{"formula": "H-terminated Ge(111) (one H per surface Ge atom)", "case": "etch step (*Ge)SiH2(OH) + H2O(g) → *GeH + SiH2(OH)2(g) (H2O breaking the last Si-Ge back bond), cell area 1.25 nm²", "xc": "transition-state theory on rev-vdW-DF2//r2SCAN+rVV10", "remark": "r2SCAN+rVV10 missed its lab check on barriers", "log10 of the forward rate per vacant site (s⁻¹) from the gas at a reactant partial pressure of 1 Torr and 25 °C": -11.1, "log10 of the forward rate per vacant site (s⁻¹) from the gas at a reactant partial pressure of 1 Torr and 250 °C": -5.4, "log10 of the forward rate per vacant site (s⁻¹) from the gas at a reactant partial pressure of 1 Torr and 600 °C": -2.3, "log base 10 of the per-second reaction rate constant of the adsorbed species at 25 °C": -7.1, "log base 10 of the per-second reaction rate constant of the adsorbed species at 250 °C": 0.7, "log base 10 of the per-second reaction rate constant of the adsorbed species at 600 °C": 4.9}
{"formula": "bare (0001) surface of α-quartz SiO2, capped by siloxane (Si–O–Si) bridges", "case": "etch step (*O)SiF3 + Cl2(g) → *OCl + SiClF3(g) (Cl2 breaking the last Si-O back bond; once the site has reacted with 3 HF), cell area 1.44 nm²", "xc": "transition-state theory on HSE06-D3(BJ)//r2SCAN+rVV10", "remark": "r2SCAN+rVV10 missed its lab check on barriers; a lower path may exist", "log10 of the forward rate per vacant site (s⁻¹) from the gas at a reactant partial pressure of 1 Torr and 25 °C": -46.2, "log10 of the forward rate per vacant site (s⁻¹) from the gas at a reactant partial pressure of 1 Torr and 250 °C": -25.5, "log10 of the forward rate per vacant site (s⁻¹) from the gas at a reactant partial pressure of 1 Torr and 600 °C": -14.4, "log base 10 of the per-second reaction rate constant of the adsorbed species at 25 °C": -40.3, "log base 10 of the per-second reaction rate constant of the adsorbed species at 250 °C": -18.3, "log base 10 of the per-second reaction rate constant of the adsorbed species at 600 °C": -6.5}
{"formula": "β-phase Si3N4(0001) with 6.0 Si-H and 6.0 NH per square nanometre", "case": "etch step (*N)2(*NH)SiH + H2O(g) → (*N)2(*NH)Si(OH) + H2(g) (H2O replacing H), cell area 1.50 nm²", "xc": "transition-state theory on r2SCAN+rVV10", "remark": "this method missed its lab check on barriers", "log10 of the forward rate per vacant site (s⁻¹) from the gas at a reactant partial pressure of 1 Torr and 25 °C": -19.2, "log10 of the forward rate per vacant site (s⁻¹) from the gas at a reactant partial pressure of 1 Torr and 250 °C": -10.4, "log10 of the forward rate per vacant site (s⁻¹) from the gas at a reactant partial pressure of 1 Torr and 600 °C": -5.6, "log base 10 of the per-second reaction rate constant of the adsorbed species at 25 °C": -15.2, "log base 10 of the per-second reaction rate constant of the adsorbed species at 250 °C": -3.9, "log base 10 of the per-second reaction rate constant of the adsorbed species at 600 °C": 2.1}
{"formula": "silicon (100) surface in the 2×1 reconstruction with one fluorine atom at each end of every dimer", "case": "etch step (*Si)2(*SiF)SiF + Cl2(g) → (*Si)2SiClF + *SiClF (Cl2 breaking the Si-Si dimer bond), cell area 1.18 nm²", "xc": "transition-state theory on r2SCAN+rVV10", "remark": "this method missed its lab check on barriers; a lower path may exist; for an etchant aimed at that atom, though a free one may go elsewhere", "log10 of the forward rate per vacant site (s⁻¹) from the gas at a reactant partial pressure of 1 Torr and 25 °C": -0.2, "log10 of the forward rate per vacant site (s⁻¹) from the gas at a reactant partial pressure of 1 Torr and 250 °C": 1.0, "log10 of the forward rate per vacant site (s⁻¹) from the gas at a reactant partial pressure of 1 Torr and 600 °C": 1.7, "log base 10 of the per-second reaction rate constant of the adsorbed species at 25 °C": 6.0, "log base 10 of the per-second reaction rate constant of the adsorbed species at 250 °C": 8.4}